First-principles data

According to SOGGA, a 2D sheet of Co1 Mn1 Ni1 Se3 (P21/m) (2 layers) (remark: doubtful) has a magnetic moment of 0.17 μ_B/atom. At the rVV10 level, FeCoTe4 (P2/m) shows a magnetic moment of 0.21 μ_B/atom. According to GGA-PBEsol, ordered RhCoHgAl0.25Ga0.75 (P-43m) has a magnetic moment of 0.05 μ_B/atom. According to r2SCAN+rVV10, the Cr1 Pd4(001) surface (I4/m) (3.9 Å film) (remark: not the ground state) has a magnetic moment of 0.71 μ_B/atom. At the GGA-PBEsol level, the Fe1 Mn1 Pt1 Ti1(110) surface (F-43m) (6.4 Å film) (remark: doubtful) shows a magnetic moment of 1.08 μ_B/atom. According to HSE06 hybrid DFT, Co1 Mo1 O6 Sr2 (I4/m) has a magnetic moment of 0.30 μ_B/atom. At the HSE06 hybrid DFT level, the (10-10) surface of Co2Ni2Cu (P-3m1) (4.3 Å film) shows a magnetic moment of 1.13 μ_B/atom. At the BLYP level, CsCl-type NiMn shows a magnetic moment of 2.16 μ_B/atom. According to optPBE-vdW, Co2Ni (I4/mmm) has a magnetic moment of 1.25 μ_B/atom. According to HSE06+D3(BJ), Mn1 Ru1 Se2 (P-4m2) (remark: doubtful) has a magnetic moment of 0.38 μ_B/atom. According to r2SCAN meta-GGA, the (110) surface of MnAuCuAl (F-43m) (8.6 Å film) has a magnetic moment of 1.06 μ_B/atom. According to r2SCAN+rVV10, the Co1 Mn1 O4(110) surface (Imma) (8.0 Å film) (remark: doubtful: the run may have ended in a false, metastable or unconverged electronic or spin state) has a magnetic moment of 0.83 μ_B/atom.